ZB indium phosphide, tin replacing phosphorus (SnP), N_defect = 1e20 cm^-3, charge state -1, free-carrier scattering omitted by r2SCAN + T-matrix and Boltzmann transport (remark: this method missed its lab check on dopants that give free carriers; the defect's scattering is probably a little low) => κ_L at 200 K 35.9 W/m-K, κ_L at 400 K 19.7 W/m-K, κ_L at 600 K 13.5 W/m-K
zinc-blende GeSi in F-43m, O on Ge's site, ordered model, neutral, O relaxed off the site, like an interstitial beside a vacancy, 1e20 defects/cm³ by r2SCAN + T-matrix and Boltzmann transport (remark: this method missed its lab check; the real, disordered material conducts heat much less well) => κ_L at 200 K 41.5 W/m-K, κ_L at 400 K 25.8 W/m-K, κ_L at 600 K 20.3 W/m-K
β-gallium(III) oxide, nitrogen replacing oxygen (NO), threefold-coordinated O site with two tetrahedral Ga neighbors, +1 charge state, N displaced off-site, free-carrier scattering neglected, defect concentration 1×10²⁰ cm⁻³, directionally averaged by r2SCAN + T-matrix and Boltzmann transport (remark: this method missed its lab check on dopants that give free carriers; the defect's scattering is probably a little low) => κ_L at 200 K 26.8 W/m-K, κ_L at 400 K 12.3 W/m-K, κ_L at 600 K 8.15 W/m-K
diamond-cubic germanium in Fd-3m, cubic, interstitial fluorine (F_i), N_defect = 1e20 cm^-3, charge state -1, free-carrier scattering omitted by r2SCAN + T-matrix and Boltzmann transport (remark: this method missed its lab check on dopants that give free carriers) => κ_L at 200 K 73.8 W/m-K, κ_L at 400 K 37.2 W/m-K, κ_L at 600 K 24.7 W/m-K
diamond cubic Si in Fd-3m, N on Si's site, charge -1, N relaxed off the site, no free-carrier scattering, 1e20 defects/cm³ by PBEsol (partly with r2SCAN force constants) + T-matrix and Boltzmann transport (remark: the same calculation in r2SCAN missed its lab check on dopants that give free carriers; from a small supercell, whose images affect the defect strongly; sensitive to a small gap between the defect's levels) => κ_L at 200 K 72.8 W/m-K, κ_L at 400 K 41.7 W/m-K, κ_L at 600 K 30.2 W/m-K
3C-silicon carbide, iron replacing carbon (FeC), 1×10²⁰ cm⁻³ neutral defects, iron relaxed off-site into a vacancy–interstitial-like configuration by r2SCAN + T-matrix and Boltzmann transport (remark: this method missed its lab check; may not be converged in the phonon mesh) => κ_L at 200 K 246 W/m-K, κ_L at 400 K 149 W/m-K, κ_L at 600 K 110 W/m-K
B3 aluminum arsenide, phosphorus replacing aluminum (PAl), N_defect = 1e20 cm^-3, charge state +2, free-carrier scattering omitted by r2SCAN + T-matrix and Boltzmann transport (remark: this method missed its lab check on dopants that give free carriers; the defect's scattering is probably a little low) => κ_L at 200 K 85.4 W/m-K, κ_L at 400 K 45.3 W/m-K, κ_L at 600 K 30.6 W/m-K
MgO in Fm-3m, In on Mg's site, charge +1, no free-carrier scattering, 1e20 defects/cm³ by HSE06 (partly with r2SCAN force constants) + T-matrix and Boltzmann transport (remark: the same calculation in r2SCAN missed its lab check on dopants that give free carriers; the defect's scattering is probably a little low) => κ_L at 200 K 58.4 W/m-K, κ_L at 400 K 31.5 W/m-K, κ_L at 600 K 20.9 W/m-K
boron nitride in F-43m, cubic, carbon replacing boron (CB), neutral charge state, 1 unpaired electron, defect concentration 1 × 10²⁰ cm⁻³ by r2SCAN + T-matrix and Boltzmann transport (remark: this method missed its lab check; leaves out scattering by the defect's spin or reorientation) => κ_L at 200 K 1160 W/m-K, κ_L at 400 K 437 W/m-K, κ_L at 600 K 325 W/m-K
m-hafnia, vacant O lattice site, 3-fold O site, q = 0, 1e20 cm⁻³ defects, isotropic average by PBEsol (partly with r2SCAN force constants) + T-matrix and Boltzmann transport (remark: the same calculation in r2SCAN missed its lab check; the host's anharmonic force constants fit less well than usual; a lower structure may have been missed; this charge state may not be the stable one) => κ_L at 200 K 17.7 W/m-K, κ_L at 400 K 8.67 W/m-K, κ_L at 600 K 5.95 W/m-K
indium gallium zinc oxide in R3m, rhombohedral, vacant O lattice site, ordered model, O site with 3 Ga and 1 Zn nearest neighbors, neutral defect density 1e20 cm⁻³, isotropic average by HSE06 (partly with r2SCAN force constants) + T-matrix and Boltzmann transport (remark: the same calculation in r2SCAN missed its lab check; the real, disordered material conducts heat much less well; a lower structure may have been missed; this charge state may not be the stable one) => κ_L at 200 K 35.4 W/m-K, κ_L at 400 K 15.7 W/m-K, κ_L at 600 K 10.2 W/m-K
zincblende gallium arsenide in F-43m, cubic, carbon replacing gallium (CGa), neutral charge state, 1 unpaired electron, defect concentration 1 × 10²⁰ cm⁻³ by HSE06 (partly with r2SCAN force constants) + T-matrix and Boltzmann transport (remark: the same calculation in r2SCAN missed its lab check; leaves out scattering by the defect's spin or reorientation; the change in the bonds probably reaches beyond the atoms calculated; from a small supercell, whose images affect the defect strongly) => κ_L at 200 K 39.5 W/m-K, κ_L at 400 K 22.6 W/m-K, κ_L at 600 K 15.8 W/m-K